Computed values

Q: What does r²SCAN give for cubic RuRh3 (Pm-3m, no. 221)?
A: The D(EF) is 1.14 per eV per atom.

Q: What does r2SCAN+rVV10 give for Cu2U3O8(CO3)2(OH)2·4H2O (P-1)?
A: The net magnetization is 0.1 Bohr magnetons per atom.

Task: estimate the r2SCAN+rVV10 shifted to the HSE06 gap result for Tl2USe2S2 (Immm).
Answer: index of refraction along a at a wavelength of 589 nm 3.45, RI at 589 nm (along b) 3.27 and refractive index for 589 nm light polarised parallel to the c-axis 3.27

Q: What does r²SCAN give for hexagonal YCuIn (P-62m, no. 189)?
A: The intraband plasma frequency is 3.64 eV, the root mean square (RMS) electron velocity on the Fermi surface is 5.31 ×10⁵ m/s, the ρ·λ is 20.3 ×10⁻¹⁶ Ω m², the minimum plasma frequency is 2.41 eV, the ωp,max is 5.31 eV and the resistivity scaling figure of merit ρλ for the best axis is 10.1 ×10⁻¹⁶ Ω m².

Q: What does r2SCAN with spin–orbit coupling give for monoclinic Hg3GeTe2F6 (C2/m, no. 12)?
A: The spin splitting of the valence band is 0.00 meV, the spin-splitting parameter α of the valence band is 0.00 eV Å, the spin splitting ΔCB is 0.00 meV and the conduction-band spin-splitting coefficient α is 0.00 eV Å.

Task: estimate the r²SCAN result for Mg2GaVO6 (R3).
Answer: C11 260 GPa, C12 99.8 GPa, C13 22.1 GPa, C33 172 GPa, C44 28.1 GPa and C14 40.1 GPa

Task: estimate the r²SCAN result for WPt12Al3 (P4/mmm).
Answer: W 5d electron count per atom (filled states) 4.7, barycentre of the filled part of the W 5d band referenced to the Fermi energy -4.23 eV, Pt 5d electron count per atom (filled states) 8.9, barycentre of the filled part of the Pt 5d band referenced to the Fermi energy -3.87 eV, Al 3p electron count per atom (filled states) 2.1 and barycentre of the filled part of the Al 3p band referenced to the Fermi energy -5.11 eV

Task: estimate the r²SCAN result for tetragonal Y5Rh4Zn (P4/mmm, no. 123).
Answer: Y 4d electron count per atom (filled states) 2.1, barycentre of the filled part of the Y 4d band referenced to the Fermi energy -2.36 eV, Rh 4d electron count per atom (filled states) 8.4, barycentre of the filled part of the Rh 4d band referenced to the Fermi energy -2.47 eV, Zn 3d electron count per atom (filled states) 9.9 and barycentre of the filled part of the Zn 3d band referenced to the Fermi energy -7.30 eV

Q: What does r²SCAN give for triclinic SrCa3Rh (P-1, no. 2)?
A: The rigidity modulus is 11.2 GPa, the Young's modulus is 28.4 GPa, the negative ratio of transverse to axial strain is 0.27, the theoretical density is 2.87 g/cm³, the hydrostatic bulk modulus is 20.0 GPa and the A^U is 0.77.

Q: What does r2SCAN with spin–orbit coupling give for InAlMoO6 (P42nm)?
A: The spin splitting of the valence band is 0.00 meV and the spin splitting ΔCB is 0.00 meV.

Task: estimate the r2SCAN+rVV10 result for tetragonal In2PoSe2 (I41md, no. 109).
Answer: mean atoms-in-molecules (AIM) basin volume for In 22.2 Å^3, mean atoms-in-molecules (AIM) basin volume for Po 54.4 Å^3 and mean atoms-in-molecules (AIM) basin volume for Se 35.8 Å^3

Q: What does r²SCAN give for Sr2Pd4CuAs3 (P-4m2)?
A: The real part of the dielectric function at 633 nm is -1.8 and the imaginary part of the relative permittivity at 633 nm is 13.

Task: estimate the r²SCAN result for orthorhombic Sr6MgAl2 (Immm, no. 71).
Answer: intraband plasma frequency 1.61 eV, root mean square (RMS) electron velocity on the Fermi surface 2.67 ×10⁵ m/s, ρ·λ 54.2 ×10⁻¹⁶ Ω m², minimum plasma frequency 1.33 eV, ωp,max 1.87 eV and resistivity scaling figure of merit ρλ for the best axis 40.8 ×10⁻¹⁶ Ω m²

Task: estimate the r²SCAN result for double perovskite Sr2LuBiO6.
Answer: C11 221 GPa, C12 102 GPa, C13 83.7 GPa, C22 226 GPa, C23 76.1 GPa and C33 243 GPa

Q: What does r2SCAN+rVV10 give for hexagonal Rb4Na2BiSb (P-6m2, no. 187)?
A: The me* is 0.14 m_0.

Task: estimate the r²SCAN result for rhombohedral K6TlF12 (R-3, no. 148).
Answer: F 2p electron count per atom (filled states) 5.6 and occupied F 2p band center relative to the valence band maximum -1.32 eV

Q: What does r2SCAN+rVV10 give for Rb2TeI6 (Fm-3m)?
A: The E_form is -0.9 eV per atom.

Q: What does r²SCAN give for orthorhombic KNa2GaO3 (Pnma, no. 62)?
A: The O 2p electron count per atom (filled states) is 5.2 and the occupied O 2p band center relative to the valence band maximum is -1.13 eV.

Task: estimate the r²SCAN result for tetragonal NbRhAl2 (P4/mmm, no. 123).
Answer: bulk modulus B 178 GPa

Q: What does r2SCAN+U shifted to the HSE06 gap give for monoclinic Ba5Co5O13Cl (C2/m, no. 12)?
A: The n (λ = 589 nm, E at 6° to a) is 2.42, the RI at 589 nm (along b) is 2.46 and the refractive index at 589 nm nearly normal to the ab plane is 2.60.

Task: estimate the r²SCAN result for orthorhombic Sc6PtAg5 (Immm, no. 71).
Answer: maximum ρλ over the transport axes 17.3 ×10⁻¹⁶ Ω m²

Task: estimate the r2SCAN+rVV10 result for C15H13Cl2N3O5 (Cc).
Answer: atomic volume 10 Å^3/atom

Q: What does r²SCAN give for cubic TiTa2Nb (Fm-3m, no. 225)?
A: The magnitude of ms(Ti) with SOC is 0.73 μB, the magnitude of ms(Ta) with SOC is 0.17 μB, the magnitude of ms(Nb) with SOC is 0.20 μB and the total spin magnetic moment with spin-orbit coupling is 1.24 μB per formula unit.

Task: estimate the r2SCAN+U result for NiSeO3·2H2O (P21/c).
Answer: rigidity modulus 27.5 GPa, Young's modulus 70.7 GPa, negative ratio of transverse to axial strain 0.29, theoretical density 3.53 g/cm³, hydrostatic bulk modulus 52.6 GPa and A^U 0.97
In experiments on it, the density is 3.37 g/cm³ (ahlfeldite, measured specific gravity).